DFT results

Calculations on CaMgNH (I41md) (+0.75% biaxial strain in the (100) plane) with LDA yield a volume of 13 Å³ per atom.
Calculations on rutile WO$_2$ (#136) with r²SCAN+rVV10 yield a calculated band gap of 0.0 eV.
Calculations on MgCdZn$_2$O$_4$ (#38) (uniaxial strain ∥ [100]: +1%) with PBE yield a lattice constant a of 3.388 Å, a lattice constant b of 7.959 Å, a lattice constant c of 8.335 Å, a density of 4.898 g/cm³, a mean distance to the nearest neighbour of 2.018 Å and a shortest distance from Zn to its first shell of neighbours of 1.995 Å.
Calculations on antifluorite K$_2$Se (+3% (001) biaxial strain) with LDA (remark: doubtful) yield a hole mass (harmonic mean over directions) of 2.792 m_e.
Calculations on tetragonal BaO2 (I4/mmm) (+3% uniaxial strain along [110]) with PBE yield a mean electron effective mass of 0.60 electron masses.
With PBEsol, we obtain for Mo4AlS8 (F-43m) (at 1.5 GPa) (remark: doubtful: the smearing may have much effect on the result) a net magnetic moment of 0.0 μB per atom.
With SevenNet-0 (machine-learned potential), we obtain for SnWO$_5$ (#107) (pressure: 20 GPa) a volume of 15 Å³ per atom.
With PBE, we obtain for In$_2$PN (#156) (pressure: 1 GPa) a lattice constant a of 3.855 Å, a lattice constant c of 6.416 Å, a density of 5.523 g/cm³, a mean distance to the nearest neighbour of 2.284 Å, a shortest distance from P to its first shell of neighbours of 2.474 Å and a longest distance from P to its first shell of neighbours of 2.568 Å.